Calculated properties

[ωB97M-V//ωB97X-D3(BJ)] gas-phase electron-impact dissociative ionization e + ZnCl(OSiH3) → ZnCl⁺ + SiH3O + 2e (remark: not checked against measurements): thermodynamic threshold (T = 0 K) = 13.22 eV
[PBEsol (partly with r²SCAN force constants) + T-matrix and Boltzmann transport] diamond-cubic Ge, point defect F_i, defect charge -1, concentration 1e20 cm⁻³, carrier-phonon scattering not included (remark: the same calculation in r2SCAN missed its lab check on dopants that give free carriers; the host's gap nearly or wholly closes in this functional): lattice thermal conductivity at 300 K with a boundary scattering length of 20 nm = 6.39 W m⁻¹ K⁻¹, lattice thermal conductivity at 300 K with a boundary scattering length of 100 nm = 12.6 W m⁻¹ K⁻¹, lattice thermal conductivity at 300 K with a boundary scattering length of 1000 nm = 23.0 W m⁻¹ K⁻¹
[rev-vdW-DF2//r²SCAN+rVV10] 4H-SiC(0001), with one H on each top Si atom, after adsorbing 4.1 H per nm², removal of one surface atom as SiH4(g), cell area 0.98 nm² (remark: not checked against measurements; a rebuilt layer, which a real surface needn't reach; an upper bound; on the hexagonally stacked one of this polytype's two terraces): E_rem, lowest value among the sites found, any ligands sourced from the surface = 1.50 eV
[rev-vdW-DF2] the reaction Al(CH3CH(CH2)CH3)(Cp)* → Al(CH3CH(CH2)CH3)* + (Cp)* on Al/Ir-terminated IrAl(110) (remark: this method puts whole depositions too far uphill): ΔE_rxn (species adsorbed separately) = 0.10 eV
[PBEsol (partly with r²SCAN force constants) + T-matrix and Boltzmann transport] zinc-blende GeSi (F-43m), P on Si's site, ordered model, charge +1, no free-carrier scattering, 1e20 defects/cm³, 300 K, relaxation-time approximation (remark: the same calculation in r2SCAN missed its lab check on dopants that give free carriers; the real, disordered material conducts heat much less well): 50% accumulation frequency of the lattice thermal conductivity = 1.8 THz, phonon mean free path (MFP) at which cumulative κ reaches 50% of the total = 920 nm
[r²SCAN on r²SCAN+rVV10 geometries] pristine (001) facet of C54-type TiSi2, C atom (in C12H29N3Ta; bonded to N and 3 C) of reacted Ta(NtBu)(NEt2)3 (split into C12H29N3Ta (on Si and Ti) and C4H10N (on Si and Ti)), surface coverage 0.64 nm⁻² (remark: the thin slab distorts; the surface is metastable, as it has a lower form; other products may be lower): Bader atomic charge q(C) in the electronic ground state = 0.50 e, Bader charge on C in the core-hole state, including the charge of the hole = -0.63 e, ΔN_Bader of the adsorbate (core-hole state minus ground state, overestimates charge transfer) = 0.60
[rev-vdW-DF2] the reaction Al(EtCp)I2* → Al(EtCp)I* + I* on Al/Co-terminated CoAl(110) (remark: this method missed its lab check; a bond is so stretched that an adsorbate may be little more than its pieces; the barrier may be far too high, as the path may not begin at the reactant's lowest pose): activation energy from the adsorbed reactant = 0.57 eV
[PBE0-D3(BJ)//ωB97X-D3(BJ)] prereaction complex for the insertion WOCl4(g) + SiF2(g) → WO(SiClF2)Cl3(g), spin-zero state (remark: not checked against measurements): H_rel (298 K, separated reactants as zero) = -31.2 kJ/mol
[PBE0-D3(BJ)] gaseous Mo(C6H6)(CO)3: closest Mo-C separation between the central atom and its ligands = 1.970 Å, longest molybdenum-carbon distance from centre to ligand = 2.340 Å, IAO net atomic charge on the central molybdenum atom = 0.34 e, atoms-in-molecules (AIM) charge of the central Mo atom = 1.20 e
[ωB97X-D3(BJ)] gaseous PhPO3H2, name: phenylphosphonic acid: min. signed Hirshfeld charge on one OH unit = -0.05 e, highest net charge on an individual OH group from Hirshfeld population analysis = -0.04 e, P partial atomic charge (Hirshfeld) = 0.49 e, Hirshfeld atomic charge of the O with no bonds to H = -0.43 e, Hirshfeld atomic charge of the C with no bonds to H = -0.08 e, min. signed Hirshfeld charge on one CH unit = 0.01 e
[LAK ΔSCF on r²SCAN geometries] amorphous In-Ga-Zn oxide (In:Ga:Zn = 1:3:2), O atom (of a hydroxyl; neighbours Ga at 1.94 Å (which has 5 O), Zn at 2.00 Å (4 O); H at 0.969 Å; 0.97 Å from the defect) at interstitial H (charge -1; as a hydroxyl; nearest metals Ga at 2.4 Å, Zn at 2.5 Å, In at 3.1 Å, Ga at 3.4 Å and Zn at 3.7 Å) (remark: a learned potential made the glass; it may ionize in a larger cell; metals trap two of the electrons, and in HSE06 such forms are almost never as stable as charge +1; without the cell's charged background, about 0.2 eV higher per unit of positive charge): EB(O 1s) − ⟨EB(O 1s, defect-free film)⟩ = 1.19 eV
[LAK on r²SCAN geometries] amorphous In-Ga-Zn oxide (In:Ga:Zn = 2:1:1), Zn atom (bonded to 4 O; to 5 O without the defect; 2.61 Å from the defect) at an O vacancy holding one H (charge +1; as H on metal; the missing O was bonded to 1 In, 1 Ga and 1 Zn; nearest metals Ga at 1.8 Å, In at 2.3 Å, Zn at 2.6 Å, Ga at 3.3 Å and Zn at 3.5 Å) (remark: such values missed their lab check; a learned potential made the glass): ⁶⁷Zn C_Q = 31.3 MHz
[r²SCAN+rVV10] pyrrole adsorbed on bare TiN(100), molecularly adsorbed at 0.86 per nm²: min. d(C–Ti), adsorbate C to surface Ti = 2.98 Å
[transition-state theory with Eckart tunneling on PW6B95-D3(BJ)//ωB97X-D3(BJ)] the gas-phase ligand exchange PtCl2(CO)2 + Al(CH3)3 → Pt(CH3)Cl(CO)2 + Al(CH3)2Cl (remark: not checked against measurements; overstated, as the saddle lies below the reactants): log10 k at 100 °C (high-pressure limit, k in cm³ molecule⁻¹ s⁻¹) = -15.3, log10 k at 200 °C (high-pressure limit, k in cm³ molecule⁻¹ s⁻¹) = -15.3, log10 k at 300 °C (high-pressure limit, k in cm³ molecule⁻¹ s⁻¹) = -15.2, log10 k at 400 °C (high-pressure limit, k in cm³ molecule⁻¹ s⁻¹) = -15.2
[RPBE//rev-vdW-DF2] SiH(CH3)3 adsorbed on the Ru(0001) surface precovered with 11.8 × 10^14 Si atoms/cm², A = 1.02 nm² (remark: the same calculation in rev-vdW-DF2 missed its lab check on clean surfaces; the surface itself rearranges; the layer rearranges into a lower form than its reference): ΔE_ads (negative for stable adsorption) = 0.22 eV
[DFT (r2SCAN)] F at the Σ9 (221)[1-10] symmetric tilt grain boundary in bcc Mo, most stable interstitial site, one solute atom per 0.89 nm² (remark: this method missed its lab check): E_seg relative to a substitutional site in bulk Mo (negative if bound) = -2.94 eV
[RPBE//rev-vdW-DF2] reaction cyclo[CH(SiCl3)CHCHCHCH]* → (Cp)* + SiCl3* on Ni/Si-terminated NiSi(010) (axes b < a < c): activation energy from the adsorbed reactant = 2.00 eV, Ea,app (from the gas-phase reactant) = 1.22 eV
[PBE0-D3(BJ)//ωB97X-D3(BJ)] gas-phase dissociative electron attachment e⁻ + MoCl5(NMe3) → MoCl5⁻ + NMe3 (remark: not checked against measurements): thermodynamic threshold (T = 0 K) = -3.24 eV
[ωB97M-V//r²SCAN+rVV10] bare amorphous InGaZnO4 surface, etch step HF(g) → F (on 1 Ga) + H (on 1 O) (HF splitting its H-F bond, starting over Ga and O), cell area 1.16 nm² (remark: not checked against measurements; one patch of a glass that a learned potential made; other bonds change too): energy of the lowest-lying product found for the same dissociation relative to the separated reactants (connectivity may differ from that written) = -1.89 eV
[a collision-limit estimate on r²SCAN-D4//PBE0-D3(BJ)] gas-phase reaction MgCp(OtBu) → MgCp + OtBu (remark: not checked against measurements): log10(k∞,max/s⁻¹) at 200 °C = -22.7, log10(k∞,max/s⁻¹) at 300 °C = -15.3, log10(k∞,max/s⁻¹) at 400 °C = -10.1
[ωB97M-V//ωB97X-D3(BJ)] gas-phase ion-pair formation e⁻ + Mo(NtBu)Cl2 → Mo(NtBu)Cl⁺ + Cl⁻ + e⁻ (remark: not checked against measurements): thermodynamic threshold (T = 0 K) = 7.98 eV
[HSE06 on r²SCAN+rVV10 geometries] polar orthorhombic (Pca21) Hf0.5Zr0.5O2 with La on 6.25% of the cation sites and F on 3.12% of the anion sites, stress-free, one quasi-random Hf15Zr15La2O62F2 cell, lowest unconstrained path found for polarization reversal in 32 formula units (remark: not checked against measurements; the saddle is unconfirmed): ferroelectric switching barrier = 42.0 meV per formula unit
[r²SCAN+rVV10] suspended 6-cation-layer-thick TiO2 membrane cut parallel to the (112) plane of anatase (I41/amd), after replacement of 1 O with 1 NH per 29 Å² on each of the two surfaces (remark: not checked against measurements): effective coordination number (ECN) in cation layer 1 from the surface, top and bottom averaged = 4.2, effective coordination number (ECN) in cation layer 2 from the surface, top and bottom averaged = 5.9, effective coordination number (ECN) in cation layer 3 from the surface, top and bottom averaged = 6.0
[rev-vdW-DF2] H transfer from NH3* to Me-amd* to form HMe-amd* and NH2* on Rh(111), HMe-amd: N,N'-dimethylacetamidine, Me-amd: N,N'-dimethylacetamidinate (remark: not checked against measurements): ΔE_rxn (species adsorbed separately) = 0.18 eV
[B2GP-PLYP-D3(BJ)//ωB97X-D3(BJ)] gaseous ZnEt(iPr), name: ethyl(isopropyl)zinc (remark: not checked against measurements): adiabatic IE = 7.79 eV
[RPBE on rescaled rev-vdW-DF2 geometries] substitutional Al at a top-layer Ni site of the Ni-terminated δ-Ni2Si(100) surface, lattice constants ordered b < a < c (remark: the same calculation in rev-vdW-DF2 missed its lab check on pure metals; the clean slab may be magnetic): E_f(Al_Ni) vs. solid Al and FM bulk Ni = -0.15 eV
[PBE0-D3(BJ)] the gas-phase reaction WOF4 → WOF3 + F: DH_298 (bond dissociation enthalpy) = 526.1 kJ/mol, entropy of reaction at 298 K and 1 bar = 166 J/(mol K)
[HISS] beta-Ga2O3, point defect Mn_Ga, at the Ga site with 6 O neighbors (average distance 2.00 Å), spin moment 4 μB in the 0 charge state and 5 μB in the -1 charge state (remark: this method missed its lab check): (0/-1) CTL above the VBM = 3.77 eV, (0/-1) CTL below the CBM = 1.62 eV
[LC-ωPBE-D3(BJ)/SMD//B3LYP-D4] Ga-O cleavage by HF(aq) in a model of Ga silicate (cluster: [Ga(OH)3-OSi(OH)3]⁻), 3 additional explicit water molecules, 1 M etchant, pathway in which the metal first binds the incoming group (remark: this method missed its lab check; the change with temperature is unreliable; the metal has fewer neighbors than in many solids, so may react far more easily than its film; the metal may hold too few waters; ωB97M-V's barriers on metals are below measured ones; forms with a further bridge, which can be much lower, were left out): log₁₀(k_TST/s⁻¹) per bond (80 °C, [etchant] = 1 M) = 4.1
[B3LYP-D4/C-PCM with no outer waters] water-solvated [BiCl2(OH)(H2O)2] complex, distorted square-based pyramid, 2S+1 = 1: highest harmonic vibrational frequency = 3824 1/cm
[B2GP-PLYP-D3(BJ)//ωB97X-D3(BJ)] gas-phase dissociative ionization e⁻ + Mo(CO)(CNMe) → Mo(CO) + CNMe⁺ + 2 e⁻, CNMe: methyl isocyanide (remark: not checked against measurements; a ground state's spin is unsure): thermodynamic threshold (T = 0 K) = 13.39 eV
[ωB97X-D3(BJ)] gas-phase reaction MoOCl4 + Si(OOH)(OSiH3)3 → MoO(OOSi(OSiH3)3)Cl3 + HCl, second reactant: a molecular model of a hydroperoxide; surface modeled: silica: entropy change from separated reactants to the transition state on the singlet potential energy surface at 298 K and 1 bar = -204.8 J/(mol K), ZPVE term in the enthalpy barrier for the singlet channel with respect to infinitely separated reactants = -10.1 kJ/mol